We ran HSE06 on the (11-20) surface of RuCo2PtAl4 (R-3m) (4.1 Å film) and found that its density of states within about 0.2 eV of the Fermi level is 0.356 states/eV per atom, its spin polarisation near the Fermi level is 3.26 % and its largest spin moment on one atom is 1.825 μB. We ran PBEsol on orthorhombic TiHfN₂ (Pmmn) and found that its density of states within about 0.2 eV of the Fermi level is 0.348 states/eV per atom. When a (110)-oriented D03 WTa₃ surface (Fm-3m) (film thickness 9.2 Å) is calculated with r2SCAN+SOC, the density of states within about 0.2 eV of the Fermi level is 1.032 states/eV per atom. We ran HSE06 on a (001)-oriented orthorhombic NiIr₂ surface (Pnma) (film thickness 15.8 Å) and found that its density of states within about 0.2 eV of the Fermi level is 0.925 states/eV per atom. When the (10-11) surface of AlB2-type ScB2 (P6/mmm) (8.5 Å film) is calculated with LDA, the density of states within about 0.2 eV of the Fermi level is 0.334 states/eV per atom. When a (111)-oriented cubic TaH₂ surface (Fm-3m) (film thickness 15.6 Å) is calculated with TM, the density of states within about 0.2 eV of the Fermi level is 0.377 states/eV per atom. When monoclinic LaCaO₄ (Cm) is calculated with r2SCAN, the density of states within about 0.2 eV of the Fermi level is 1.011 states/eV per atom. We ran HSE06 on a (001)-oriented orthorhombic Ga₅NiIr₆ surface (Immm) (film thickness 19.1 Å) and found that its density of states within about 0.2 eV of the Fermi level is 0.203 states/eV per atom, its spin polarisation near the Fermi level is 2.53 % and its largest spin moment on one atom is 1.339 μB. We ran LDA on a (100)-oriented tetragonal ZnNiYSi₂ surface (I-4m2) (film thickness 3.9 Å) and found that its density of states within about 0.2 eV of the Fermi level is 0.429 states/eV per atom. When TaNi4Ga (C2/m) is calculated with HSEsol, the density of states within about 0.2 eV of the Fermi level is 0.314 states/eV per atom. We ran r2SCAN on the (100) surface of FeIr2Rh (I-4m2) (3.8 Å film) and found that its density of states within about 0.2 eV of the Fermi level is 1.086 states/eV per atom, its spin polarisation near the Fermi level is -4.64 % and its largest spin moment on one atom is 3.349 μB. We ran HSE12s on tetragonal Ni₂PdCo (P4/mmm) (remark: doubtful: the cells may be in different spin or electronic states, so their differences needn't come from the stated change) and found that its density of states within about 0.2 eV of the Fermi level is 0.270 states/eV per atom, its spin polarisation near the Fermi level is -18.17 % and its largest spin moment on one atom is 1.988 μB.